Calculated properties

When the reaction O-H* + HfCp(OMe)3 → O-Hf(C5H5)(OMe)2* + MeOH (HfCp(OMe)3 = (cyclopentadienyl)trimethoxohafnium) at a full inhibitor layer of bis(dimethylamino)dimethylsilane (bound by SiMe2(NMe2)2 + H* → SiC4H12N* + C2H7N; 2.1 per nm²), less one molecule per cell, on OH-terminated amorphous SiO2 (4.1 OH nm⁻²) (1.45 nm² cell, gas at 10 Pa) is calculated with transition-state theory on rev-vdW-DF2//r2SCAN+rVV10 (remark: not checked against measurements; one patch of a glass that a learned potential made; the reference layer relaxed to a lower form; the slab has a lower form; with estimated vibrations), the log10 of the site-normalized net reaction rate in s⁻¹ at 150 °C, with competing channels neglected is -0.7, the log10 of the site-normalized net reaction rate in s⁻¹ at 250 °C, with competing channels neglected is -1.6 and the log10 of the site-normalized net reaction rate in s⁻¹ at 350 °C, with competing channels neglected is -2.2.